Simulation summary

Formula  Symmetry  System  Theory  Calculated Eg [eV]  experiment
ZrHg3Te2Br6  P21/c, no. 14  -  DFT-HSE06  3.10  -
Sn2LaLi  P21/m, no. 11  -  DFT-r2SCAN  0.00  -
CdIn2  I4/mmm  -  DFT-r2SCAN  0.00  -
Pb3O5C  Cmc21, no. 36  -  DFT-HSE06  3.31  -
KLaTe2  R-3m  start: r²SCAN  GW (G₀W₀@r²SCAN)  2.75  -
lautite (CuAsS)  -  -  DFT-HSE06  0.57  -
KLaF4  Cm  -  DFT-HSE06  9.29  -
MoLi6N4  P42/nmc, no. 137  -  DD-r²SCANH with spin-orbit coupling  4.56  -
Ni2Th2La  Cmmm, no. 65  spin polarization neglected  DFT-r2SCAN  0.00  -
Ca2AuIn  P4/mmm  -  DFT-PBE  0.00  -
BaPt2B2  I4/mmm  -  DFT-r2SCAN  0.00  -
zinc blende CuI  -  -  DD-r²SCANH with spin-orbit coupling  2.91  band gap 2.95 eV (sphalerite, 298 K, direct)